Within HSE06, Zr on Mg's site in MgO (space group Fm-3m) (charge +1, spin 1/2, about D4h symmetry, nucleus: O with 1 Zr at 2.10 Å and 5 Mg at 2.13 to 2.17 Å, 2.1 Å from the atom with the most spin, mean of 2 alike) is found to have an isotropic ¹⁷O hyperfine coupling a of 1.85 MHz, an axial ¹⁷O hyperfine coupling b (A∥ = a + 2b) of -0.66 MHz, a quadrupole coupling eQVzz/h of ¹⁷O of 1.03 MHz, a field-gradient asymmetry η of 0.00, a net spin on the atom (in its Voronoi cell) of 0.003 electrons and a net p spin on the atom (in its PAW sphere) of -0.008 electrons.
One Ar atom in Ga2O3 (amorphous) (at one cell's bottleneck, in a ring of 5 Ga and 5 O atoms, centred 1.69 Å from the nearest atom of the undisturbed glass, closest contact Ar to O 2.38 Å, at the transition state) was studied in r2SCAN+rVV10 (remark: a learned potential made the glass; bonds of the glass change), where its harmonic wavenumber of the guest with the glass held still (highest mode) equals 350 cm-1 and its harmonic wavenumber of the guest with the glass held still (2nd highest mode) equals 250 cm-1.
Within r2SCAN, Mo at the coincidence-site interface formed by Rh(111) and wurtzite-type AlN(000-1) with N termination (area per solute 0.75 nm², supercell with 4:3 surface cells, rotation angle 30°, in-plane strains in AlN of -0.1% and -0.1%) (remark: this method missed its lab check; an idealized interface, with no sites tried inside the AlN; includes a transfer of charge that parted faces wouldn't have) is found to have a Rice-Wang change in the work of separation per solute atom (negative if embrittling) (solute on the AlN fracture surface) of -0.35 eV and a change in the work of separation per area (solute on the AlN fracture surface) of -0.07 J/m².
Cl loss from adsorbed NiCl2 to give NiCl* and Cl* on the Ni/Si termination of NiSi(111) after preadsorption of 5.2 CH3/nm² (cell cross-section 1.16 nm^2) was studied in r2SCAN+rVV10//rev-vdW-DF2 (remark: this method puts whole depositions too far uphill; the layer rearranges into a higher form than its reference, and a lower one may exist; it may split as it lands), where its reaction energy (each species adsorbed separately) equals -0.06 eV.
A Ga atom (bonded to 4 O; 2.26 Å from the defect) at interstitial H (charge -1; as a hydroxyl; nearest metals Ga at 2.3 Å, Ga at 2.5 Å, Ga at 2.6 Å, Zn at 2.7 Å and Ga at 2.9 Å) in amorphous Ga-Zn oxide (Ga:Zn = 5:1) was studied in r2SCAN (remark: such values missed their lab check; a learned potential made the glass; metals trap two of the electrons), where its quadrupole coupling C_Q of ⁷¹Ga equals 9.8 MHz and its field-gradient asymmetry η equals 0.34.
A surface Ti atom (bonded to 5 O, and to I of the adsorbate; 1.5 Å below the adsorbate-free surface's top heavy atom) beside reacted SiH2I2 (split into H2ISi (on O) and I (on Ti)) on hydroxylated anatase TiO2(001), with 4.7 terminal OH per nm² (coverage 0.78 per nm²) was studied in r2SCAN+rVV10 (remark: the real surface's full reconstruction is left out; other products may be lower), where its shortest bond length Ti-O equals 1.88 Å, its longest bond length Ti-O equals 2.14 Å and its bond length Ti-I (to the adsorbate) equals 2.70 Å.
Within r2SCAN+rVV10 on rev-vdW-DF2 geometries, an ordered monolayer of the sulfonic acid C10H5F17O3S (R-SO3H → RSO3* + H*, R = 1H,1H,2H,2H-perfluorodecyl, H* on a surface anion) on clean rutile GeO2(110) (3.74 molecules/nm², 2 per cell) (remark: not checked against measurements; sensitive to the slab's thickness) is found to have a reaction energy per molecule (from the uncoated surface and the gas, negative if favourable) of -3.09 eV.
Within CCSD(T)//ωB97X-D3(BJ), dissociative electron capture by gaseous WF4(NH2) to give WF3(NH2)⁻ and atomic fluorine (remark: not checked against measurements) is found to have a thermochemical threshold energy at 0 K of 3.77 eV.
The reaction Al(THF)2* + 3 F* → Al vacancy + AlF3(THF)2(g) at a top Al atom (originally bonded to 3 F and 3 O) on fluorinated α-Al2O3(0001), with 10.2 F per nm² (in a rebuilt form of the surface, 1.37 nm² cell) was studied in rev-vdW-DF2//r2SCAN+rVV10 (remark: not checked against measurements; a state may be metastable; the surface has many rebuilt forms, and lower ones may exist), where its desorption energy of the etch product equals 4.23 eV.
Within r2SCAN+rVV10//rev-vdW-DF2, the reaction cyclo[CCHCHCHCH]* → CHCHCHCHC* on Al/Cu-terminated η2-CuAl(001) (axes b < c < a) (remark: the same calculation in rev-vdW-DF2 missed its lab check) is found to have an activation barrier from the adsorbed reactant of 2.50 eV.
the reaction Mo(CH2CHCH2)Cp(CO)2* + O* → MoCp(CO)2* + CH2CH(CH2)O* on Mo(110) precovered with 4.6 O per nm² (cell cross-section 1.75 nm^2) was studied in harmonic transition-state theory on rev-vdW-DF2 (remark: this method missed its lab check on clean surfaces' barriers; only an estimate, as no saddle converged; may be too fast, as any rise to the separated fragments isn't counted), where its log10 of the forward rate constant in s⁻¹ (200 °C, per site at unit coverages) equals -6.7, its log10 of the forward rate constant in s⁻¹ (300 °C, per site at unit coverages) equals -3.1 and its log10 of the forward rate constant in s⁻¹ (400 °C, per site at unit coverages) equals -0.6.
a Ga dangling bond (backed by three As) with Ge in place of the Ga near the interface of Al2O3 on In0.5Ga0.5As(110) (0.8 Å deep in In0.5Ga0.5As from interface 2, the bottom (110) face of In0.5Ga0.5As in contact with Al2O3) was studied in TASK (remark: one site in one model; the same calculation in HSE06 missed its lab check), where its transition level above valence band of In0.5Ga0.5As (+1/0) equals 0.05 eV.
yttrium and fluorine co-doped monoclinic Hf0.5Zr0.5O2 (P21/c) with cation-site and anion-site dopant fractions of 12.5% and 6.25% respectively (fully relaxed, single Hf14Zr14Y4O60F4 SQS) was studied in HSE06 on r2SCAN+rVV10 geometries (remark: not checked against measurements), where its highest filled level relative to the polar Pca21 phase's (aligned at the anions) equals -0.01 eV and its lowest empty level relative to the polar Pca21 phase's (aligned at the anions) equals -0.17 eV.
Within HSE06, an O atom (bonded to 2 Hf at 1.91 to 1.95 Å with an angle of 141°; 5.1 Å from the defect's centre; 1.0 Å into the monoclinic HfO2 from the interface) at interstitial H (charge -1; 4.2 Å into the monoclinic HfO2 from the interface) in a stack of amorphous SiO2 with a monoclinic HfO2(001) overlayer (remark: one small model of the interface) is found to have an intrinsic-atomic-orbital (IAO) charge of O (ground state) of -0.70 e.
Within G0W0@ωB97X-D3(BJ)//ωB97X-D3(BJ), gaseous TaCl4(OCH2CF3) (name: tetrachloro(2,2,2-trifluoroethoxo)tantalum) (remark: not checked against measurements) is found to have a binding energy of occupied level 7 (counted from the highest, with levels of like energy grouped) of 13.3 eV, a binding energy of occupied level 8 (counted from the highest, with levels of like energy grouped) of 13.8 eV, a binding energy of occupied level 9 (counted from the highest, with levels of like energy grouped) of 13.9 eV, a binding energy of occupied level 10 (counted from the highest, with levels of like energy grouped) of 14.0 eV, a binding energy of occupied level 11 (counted from the highest, with levels of like energy grouped) of 14.8 eV and a binding energy of occupied level 12 (counted from the highest, with levels of like energy grouped) of 15.5 eV.
the reaction CH3OH* → CH2OH* + H* on Ru(0001) precovered with 1.3 cod per nm² (1.59 nm² cell, cod: 1,5-cyclooctadiene) was studied in r2SCAN+rVV10//rev-vdW-DF2 (remark: the same calculation in rev-vdW-DF2 missed its lab check on clean surfaces' barriers; the clean surface's cell may differ in width), where its energy of the transition state less that on the clean surface, both relative to the gas equals 0.31 eV.